{"formula": "Zr₃PtSeS₇", "case": "2D form", "xc": "PET-OMat-S+D3(BJ) (machine-learned potential)", "remark": "doubtful: the cell and its end members may not have kept one structure", "ΔE_mix vs. isostructural 2D Pt₄SeS₇ and 2D Zr₄SeS₇ [meV/atom]": 70.07}